Crystal & System & Theory & Remark & Coating-induced work function change Δφ from the vacuum level shift under flat-band conditions [eV] \\
\hline
4H-SiC(0001) with one OH on every top-layer Si atom & ordered monolayer of the aminosilane C8H21NSi (O-H* + R-SiMe2(NMe2) → O-SiMe2R* + HNMe2, R = butyl), molecular coverage 2.44 nm⁻², 1 per periodic cell & r²SCAN+rVV10 on rev-vdW-DF2 geometries & this kind of calculation missed its lab check; on the hexagonally stacked one of this polytype's two terraces; such changes were mostly too negative; the uncoated slab has two close forms, which differ in work function & -0.23 \\